Simulation summary

Ba4AgAuO6 in Cmcm, at 20 GPa by DFT-r2SCAN -> unit-cell parameter a 12.93 angstrom, length of lattice vector b 5.416 angstrom, c 10.52 angstrom, mass density 8.566 g cm⁻³, mean NN distance 2.181 angstrom
Ti8AgPdZn2 in I4/mmm, -0.5% uniaxial strain along [001] by DFT-r2SCAN -> unit-cell parameter a 4.241 angstrom, c 21.71 angstrom, mass density 6.190 g cm⁻³, mean NN distance 2.772 angstrom, d$_{min}$(Ag–first shell) 2.825 angstrom, distance from Ag to its farthest first-shell neighbor 2.999 angstrom
VSeS in Pm, No. 6, spins ferromagnetic by rev-vdW-DF2 -> unit-cell parameter a 5.608 angstrom, length of lattice vector b 3.239 angstrom, c 12.17 angstrom, mass density 4.943 g cm⁻³, mean NN distance 2.380 angstrom, conventional unit cell angle β 100.1 deg
CaMgTi$_4$O$_{10}$ in Amm2, No. 38 by DFT-HSE06 -> unit-cell parameter a 11.42 angstrom, length of lattice vector b 3.722 angstrom, c 10.47 angstrom, mass density 3.103 g cm⁻³, mean NN distance 1.832 angstrom, d$_{min}$(O–first shell) 1.651 angstrom
Cu$_2$CrGeSe$_4$ in I-42m, No. 121, +1.5% biaxial strain in the (001) plane by DFT-PBEsol -> unit-cell parameter a 5.734 angstrom, c 10.59 angstrom, mass density 5.412 g cm⁻³, mean NN distance 2.407 angstrom, d$_{min}$(Se–first shell) 2.391 angstrom, distance from Se to its farthest first-shell neighbor 2.476 angstrom
La$_2$Pt$_2$Pd$_4$B in I4/mmm, No. 139, +1% biaxial strain in the (001) plane by DFT-r2SCAN -> unit-cell parameter a 6.129 angstrom, c 8.476 angstrom, mass density 11.52 g cm⁻³, mean NN distance 2.380 angstrom, d$_{min}$(La–first shell) 3.033 angstrom, distance from La to its farthest first-shell neighbor 3.065 angstrom
rhombohedral elemental bismuth in R-3m, No. 166, -1.5% uniaxial strain along [11-20] by DFT-r2SCAN -> unit-cell parameter a 4.534 angstrom, c 12.46 angstrom, mass density 9.482 g cm⁻³, mean NN distance 3.062 angstrom, d$_{min}$(Bi–first shell) 3.062 angstrom, distance from Bi to its farthest first-shell neighbor 3.638 angstrom; vs observed: unstrained Bi (native bismuth, R-3m): density 9.8 g/cm³; unstrained Bi (rhombohedral, R-3m): a = 4.53, c = 11.8 Å
KCrOsO$_6$ in P312, No. 149 by DFT-r2SCAN -> unit-cell parameter a 5.119 angstrom, c 5.841 angstrom, mass density 4.726 g cm⁻³, mean NN distance 1.976 angstrom
KFeO3 in Pm-3m, spins parallel by DFT-PBEsol -> unit-cell parameter a 3.779 angstrom, mass density 4.397 g cm⁻³, mean NN distance 2.046 angstrom
ordered Sb$_2$AsTe$_{0.5}$S$_{1.5}$ in Cm, No. 8, -1.6% uniaxial strain along [010] by HSE06+D3 -> unit-cell parameter a 11.06 angstrom, length of lattice vector b 3.933 angstrom, c 12.80 angstrom, mass density 5.573 g cm⁻³, mean NN distance 2.501 angstrom, d$_{min}$(Sb–first shell) 2.419 angstrom
PtPdSi$_2$ in P2$_1$/m, No. 11, -3% biaxial strain in the (100) plane by DFT-r2SCAN -> unit-cell parameter a 5.767 angstrom, length of lattice vector b 3.454 angstrom, c 5.844 angstrom, mass density 10.21 g cm⁻³, mean NN distance 2.420 angstrom, d$_{min}$(Pd–first shell) 2.433 angstrom
β-tungsten monoboride in Cmcm, No. 63, +0.8% uniaxial strain along [010] by DFT-r2SCAN -> unit-cell parameter a 3.153 angstrom, length of lattice vector b 8.517 angstrom, c 3.090 angstrom, mass density 15.58 g cm⁻³, mean NN distance 2.091 angstrom, d$_{min}$(W–first shell) 2.319 angstrom; vs observed: WB (oC8, Cmcm): a = 3.19 Å (on the paper's own axes); unstrained WB (β, Cmcm): density 16 g/cm³
ordered Hf$_{0.5}$Zr$_{0.25}$Ti$_{0.25}$Se$_2$ in P2, No. 3, -0.8% biaxial strain in the (100) plane by r²SCAN+D3(BJ) -> unit-cell parameter a 6.167 angstrom, length of lattice vector b 7.363 angstrom, c 6.369 angstrom, mass density 6.476 g cm⁻³, mean NN distance 2.606 angstrom, d$_{min}$(Ti–first shell) 2.566 angstrom
Ga$_3$In$_4$As$_4$Sb$_3$ in R3m, No. 160 by DFT-r2SCAN -> unit-cell parameter a 4.329 angstrom, c 74.17 angstrom, mass density 5.519 g cm⁻³, mean NN distance 2.567 angstrom, d$_{min}$(In–first shell) 2.645 angstrom, distance from In to its farthest first-shell neighbor 2.838 angstrom
AuCuIn$_2$Bi$_4$ in P3m1, No. 156 by DFT-r2SCAN -> unit-cell parameter a 4.527 angstrom, c 12.39 angstrom, mass density 10.01 g cm⁻³, mean NN distance 2.926 angstrom, d$_{min}$(In–first shell) 2.916 angstrom, distance from In to its farthest first-shell neighbor 3.489 angstrom
ordered RbSr$_{0.5}$Ca$_{0.5}$As$_{0.5}$P$_{0.5}$ in Pm, No. 6, -1.5% uniaxial strain along [100] by DFT-HSE06 -> unit-cell parameter a 7.771 angstrom, length of lattice vector b 5.288 angstrom, c 10.57 angstrom, mass density 3.092 g cm⁻³, mean NN distance 3.115 angstrom, d$_{min}$(As–first shell) 3.036 angstrom